First-principles data

Within r2SCAN, C$_2$CaRhRu (I$\bar{4}$m2) is found to have a wavelength (dip in reflectance) of 430 nm and a reflectance (dip in reflectance) of 34 %.